{"compound": "TiNbCu", "space_group": "P4/nmm, no. 129", "method": "DFT-LDA", "D(E) averaged from about 0.4 eV below to about 0.4 eV above EF [states/eV per atom]": 0.882}